At the r2SCAN+U+rVV10 level, ordered Ba0.5Ca0.5MnCl4 [P-3] shows an energy of formation of -2.1 eV/atom. According to r2SCAN meta-GGA, CrFe2Si [Fm-3m] has an energy of formation of -0.1 eV/atom. At the r2SCAN+rVV10 level, CeK2Cl8 [C2/m] shows an energy of formation of -1.9 eV/atom. According to r2SCAN meta-GGA, PdMg6Sb2 [P-62m] has an energy of formation of -0.4 eV/atom. According to r2SCAN meta-GGA, orthorhombic Cu3HoBa2O7 has an energy of formation of -2.1 eV/atom. At the r2SCAN meta-GGA level, Ba9Sc2Si6O24 [R-3] shows an energy of formation of -3.3 eV/atom. At the r2SCAN+rVV10 level, C15H13FN2O [C2] shows an energy of formation of -0.1 eV/atom. At the r2SCAN meta-GGA level, Ir4CaB4 [P4_2/nmc] shows an energy of formation of -0.5 eV/atom. At the r2SCAN meta-GGA level, RhMn2 [Cmcm] shows an energy of formation of -0.4 eV/atom. According to r2SCAN+rVV10, C14H32I4P2Se2 [P-1] has an energy of formation of -0.2 eV/atom. According to r2SCAN+rVV10, K3Ca2US6 [C2/m] has an energy of formation of -1.9 eV/atom. At the r2SCAN meta-GGA level, In2Pd2La [P2_1/m] shows an energy of formation of -0.8 eV/atom. According to r2SCAN meta-GGA, NaKGeO3 [Pna2_1] has an energy of formation of -1.9 eV/atom. According to r2SCAN+rVV10, VRb2TeSe2 [C2/m] has an energy of formation of -1.1 eV/atom. At the r2SCAN+rVV10 level, RhTl2RbBr6 [P2_1/c] shows an energy of formation of -1.0 eV/atom. At the r2SCAN meta-GGA level, SnGaRh [F-43m] shows an energy of formation of -0.4 eV/atom.